Simulation summary

Compound; Symmetry; Functional; Calculated largest gap near EF [eV]; Calculated energy separation between the highest filled and lowest empty states [eV]
rhombohedral Hg1 S3 Zn2; R3m; r2SCAN; 1.133; 1.133